DFT results

MoLa2O6 (No. 164) by r²SCAN → magnetic moment per atom 0.00 Bohr magnetons per atom
Ga2Y (No. 191) by PBE → magnetic moment per atom 0.00 Bohr magnetons per atom
AlCsGeSi4 (No. 119) by r²SCAN → magnetic moment per atom 0.00 Bohr magnetons per atom
CrMo2B2H (No. 127) by r²SCAN → magnetic moment per atom 0.00 Bohr magnetons per atom
CaSn2Cl6 (Amm2) by r2SCAN+rVV10 → magnetic moment per atom 0.00 Bohr magnetons per atom
AlLiS2 (No. 122) by HSE06 → magnetic moment per atom 0.00 Bohr magnetons per atom
VRu2As (Fm-3m) by PBE → magnetic moment per atom 0.47 Bohr magnetons per atom
HfCaLi2O4 (No. 119) by r²SCAN → magnetic moment per atom 0.00 Bohr magnetons per atom
Ce3Ni7Al13Ge6 (R3m) by r²SCAN (remark: the magnetic order is undecided) → magnetic moment per atom 0.11 Bohr magnetons per atom
PtSeI (No. 10) by r2SCAN+D4 → magnetic moment per atom 0.00 Bohr magnetons per atom
MnCoYLaO6 (No. 2) by r²SCAN → magnetic moment per atom 0.60 Bohr magnetons per atom
Mg2BaSi2O7 (No. 15) by HSE06 → magnetic moment per atom 0.00 Bohr magnetons per atom
Pd2Ir9Re4Nb5 (No. 123) by r²SCAN → magnetic moment per atom 0.00 Bohr magnetons per atom
SnYb3N (No. 221) by r²SCAN → magnetic moment per atom 0.00 Bohr magnetons per atom
GaLi4NaS4 (No. 82) by HSEsol → magnetic moment per atom 0.00 Bohr magnetons per atom
VZn3 (P4/mmm) by r²SCAN → magnetic moment per atom 0.00 Bohr magnetons per atom
CsNaCuS3 (C2/m) by r²SCAN → magnetic moment per atom 0.00 Bohr magnetons per atom
InKBr2 (No. 62) by r2SCAN+rVV10 → magnetic moment per atom 0.00 Bohr magnetons per atom
Cd3Si13P12Cl10 (P-3) by r2SCAN+rVV10 → magnetic moment per atom 0.00 Bohr magnetons per atom
V4H7 (No. 215) by r²SCAN → magnetic moment per atom 0.00 Bohr magnetons per atom
HgCuRbF6 (No. 216) by HSE06 → magnetic moment per atom 0.00 Bohr magnetons per atom
V3FeAs2 (P-4m2) by PBEsol (remark: the magnetic order is undecided) → magnetic moment per atom 0.09 Bohr magnetons per atom
LiAsO3 (No. 15) by r²SCAN → magnetic moment per atom 0.00 Bohr magnetons per atom
SmOBr (P4/nmm) by PBE (remark: 4f moments left out) → magnetic moment per atom 0.00 Bohr magnetons per atom